First-principles data

ordered Sn0.375Si0.625 (Cm); PBEsol; calculated E_g: 0.00 eV
B2 TiRu (Pm-3m), -1.2% uniaxial strain along [110]; PET-OMat-S (machine-learned potential) (remark: without LO-TO splitting); highest optical phonon frequency at Γ: 221 cm^-1
γ-ZrH (P4_2/mmc), at 6 GPa; PBE; ΔV/V: -4.693 %
CdHg3I8 (P-42m); PBE+D3(BJ); V/N: 40.2 Å³ per atom
MoSi2-type Hf2Cu; PBE; minimum optical phonon frequency ω_min at the Γ point (imaginary modes negative): 122.6 cm^-1
ScGaAl2O6 (Cm); PBE; electron effective mass: 0.40 m_0
GeSc2Te4 (I-4m2); optB88-vdW; V/N: 29.8 Å³ per atom
inverse perovskite Sc3AlN; PBEsol; minimum optical phonon frequency ω_min at the Γ point (imaginary modes negative): 222.7 cm^-1
ordered Ga1.5Al0.5O3 (Cm), +2.4% uniaxial strain parallel to [100]; GFN1-xTB (tight binding); V/N: 11.2 Å³ per atom
CrFePt2Ni4 (Pmmm); PBEsol; DOS near E_F (about ±0.2 eV): 1.078 states/eV per atom; spin polarisation of the electronic states near the Fermi level: 15.02 %; largest local magnetic moment (spin contribution): 3.063 μ_B
LiCuH2 (I-42d); LDA (remark: doubtful); direction-averaged hole mass m_h (harmonic mean): 0.815 m_0
Al8AsP3Sb4 (R3m), at 1.5 GPa; PBEsol; lattice parameter a: 8.190 Å; lattice parameter c: 20.18 Å; density: 3.700 g/cc; mean nearest-neighbour distance: 2.444 Å; shortest center-to-vertex distance in the P coordination polyhedron: 2.365 Å; d_max from P to its first coordination shell: 2.457 Å